Calculated properties

Oxygen substituting for phosphorus in 2H-GaP was studied in HSE06, where its ε(1+/0) − E_v equals 1.25 eV, its E_c − ε(1+/0) equals 0.92 eV, its ε(0/1-) − E_v equals 1.34 eV and its E_c − ε(0/1-) equals 0.83 eV. Experiment gives GaP (F-43m) a defect level above the valence band of 1.4515 eV (for O, donor, photoneutralization threshold). Experiment gives GaP (phase not stated) a defect level below the conduction band of 0.895 eV (for O, 1.6 K, deep donor on P site, neutral donor). a EuAu2Si2(001) slab (I4/mmm) (top layer half a plane of Au, then Si) was studied in r2SCAN, where its surface energy γ equals 1.27 J/m2. Within HSE06, the (10-1) surface of Mo2NCl7 (P-1) (ending in half a plane of N over 2 Cl, 2 Cl, MoCl2, Mo, 2 Cl, Mo, MoCl2, 2 Cl, 2 Cl, 2 N, 2 Cl, 2 Cl, MoCl2 and Mo, from the bulk band edges) is found to have an EA of 6.03 eV. a Li2AuSn2(103) slab (I4_1/amd) (top layer Li, then Li and AuSn2) was studied in r2SCAN, where its tensile surface stress τ averaged over in-plane directions equals 0.1 N/m.